hexagonal In2CN2O2 (space group P6_3/mmc, hexagonal) by evGW@r2SCAN → calculated energy gap 3.71 eV
tetragonal ordered In0.8Al0.2Sb0.8As0.2 (space group I-4m2, tetragonal) by MACE-MPA-0 (machine-learned potential) → enthalpy of formation -0.14 eV per atom
tetragonal Zr3Au2In (space group P4/mmm, tetragonal), +2% uniaxial strain along [001] by r2SCAN-L → calculated energy gap 0.00 eV
tetragonal Pd2AgSn (space group P4/mmm, tetragonal) by GGA-PBEsol (remark: without LO-TO splitting) → ω_max(Γ) 195 cm-1
orthorhombic Ca4BiTe2Br (space group Cccm, orthorhombic) by GGA-PBEsol → enthalpy of formation -1.50 eV per atom
rhombohedral Pt2NiSi3 (space group R3m, rhombohedral) by HSE → average volume per atom 15.2 A^3/atom
monoclinic InSbF6 (space group C2/m, monoclinic), +3% uniaxial strain along [100], other dimensions held by B3LYP → calculated minimum direct energy gap 5.240 eV
tetragonal MgIn2Se4 (space group I-4, tetragonal) by GGA-PBEsol → bulk modulus 29 GPa
tetragonal HfPdMn (space group I4mm, tetragonal) by r²SCAN (remark: not the ground state) → enthalpy of formation -0.45 eV per atom
Pu2C3-type Y2C3, at 4 GPa by GGA-PBEsol → average volume per atom 13.1 A^3/atom
Cl (space group Cmce), at 6 GPa by HSE06+D3 → longest Cl bond length in the first coordination shell 1.968 Å, volumetric strain -32.73 %
tetragonal NaNbO3 (space group P4mm, tetragonal), +5.4% shear strain between [001] and [110] by HSE → average nearest-neighbor distance ⟨d_NN⟩ 1.986 Å, shortest center-to-vertex distance in the O coordination polyhedron 1.822 Å, longest O bond length in the first coordination shell 2.031 Å
cubic MnIr2Ge (space group Fm-3m, cubic) by r²SCAN → near-Fermi-level density of states (DOS, window half-width ≈ 0.2 eV) 0.310 states/eV per atom, mean Fermi velocity ⟨v_F⟩ 4.984 10⁵ m/s, electron spin polarization in an energy window around E_F 95.76 %, largest local magnetic moment (spin contribution) 3.854 μ_B
rhombohedral CsDyO2 (space group R-3m, rhombohedral) by GGA-PBEsol → enthalpy of formation -2.66 eV per atom
hexagonal ordered Si0.5Sn0.5 (space group P6_3mc, hexagonal), +3% biaxial strain in the (0001) plane by GFN1-xTB (tight binding) → lowest zone-centre optic mode frequency (negative when imaginary) 27.08 cm-1
FeRu3Al12 (space group Amm2) by DFT-LDA (remark: doubtful: it includes the strain energy of another functional's geometry) → enthalpy of formation -0.44 eV per atom